Simulation summary

r2SCAN+rVV10 run on initially bare Mo(110), after adsorbing 14.3 Br per nm², removal of one surface atom as MoBr4(g), 0.84 nm² cell (remark: not checked against measurements; a rebuilt layer, which a real surface needn't reach; an upper bound) finished: E_removal (easiest site found, any ligands from the surface) = -0.33 eV